Simulation summary

Task: estimate the DFT-r2SCAN result for ScBN2 (I41/amd) (at 5 GPa) (remark: doubtful).
Answer: enthalpy relative to the P3m1 structure -115.1 meV/atom

Q: What does DFT-PBE give for NbMoN<sub>2</sub> (P6<sub>3</sub>/mmc) (+1.6% uniaxial strain along [0001])?
A: The density of states within about 0.2 eV of the Fermi level is 0.349 states/eV per atom, the energy relative to the unstrained cell is 4.976 meV/atom and the uniaxial stress, positive in tension is 9.700 GPa.

Task: estimate the PET-OMat-S (machine-learned potential) result for GaAlAsSb (Pmm2) (remark: without LO-TO splitting).
Answer: top optical phonon 330 cm-1

Q: What does DFT-PBEsol give for a sheet of CrBi2S2Te2?
A: The density of states within about 0.2 eV of the Fermi level is 0.553 states/eV per atom, the spin polarisation near the Fermi level is 99.94 % and the largest spin moment on one atom is 3.337 μB.

Q: What does DFT-r2SCAN give for B2NSb (P3m1)?
A: The density of states within about 0.2 eV of the Fermi level is 0.222 states/eV per atom.

Task: estimate the DFT-PBEsol result for CdZnSi<sub>2</sub>O<sub>6</sub> (R3) (+3% uniaxial strain along [1-100]).
Answer: energy relative to the unstrained cell 7.708 meV/atom and uniaxial stress, positive in tension 8.426 GPa

Q: What does HSEsol give for GePb<sub>2</sub>O<sub>6</sub> (C222)?
A: The computed smallest direct gap is 2.017 eV.

Task: estimate the SevenNet-l3i5+D3(BJ) (machine-learned potential) result for ScTaO<sub>4</sub> (C2/c).
Answer: energy relative to the P-4m2 structure -101.6 meV/atom

Q: What does DFT-PBEsol give for CoAl (P3m1)?
A: The net moment is 0.6 μB/atom.

Q: What does DFT-PBEsol give for Y2CoAgBi2 (R3m) (+2% biaxial strain in the (0001) plane)?
A: The energy relative to the unstrained cell is 7.979 meV/atom and the mean in-plane stress, positive in tension is 2.691 GPa.

Q: What does PBE0 give for Pb4S3Se (R-3m) (-2.4% uniaxial strain along [0001])?
A: The computed band gap is 1.2 eV.

Task: estimate the GFN1-xTB (tight binding) result for Ge7C (P-43m).
Answer: density of states within about 0.2 eV of the Fermi level 0.093 states/eV per atom, shear modulus (Hill average) 36.43 GPa, Young's modulus (Hill average) 95.48 GPa, elastic constant C11 125.4 GPa, elastic constant C12 63.21 GPa and elastic constant C44 40.52 GPa